Calculated properties

Ru in P63/mmc, Cu_Ru-H_i pair, supercell of 96 sites, pair distance 1.89 Å, 4 shared host neighbours, H with 5 neighbouring Ru by r²SCAN => change in relaxation volume upon pair formation -0.1 Å^3, greatest distance moved by a host atom 0.04 Å, QTAIM atomic charge q(Cu) 0.12 e, d_min(Cu-Ru) 2.61 Å, Cu off-site displacement 0.05 Å, QTAIM atomic charge q(H) -0.22 e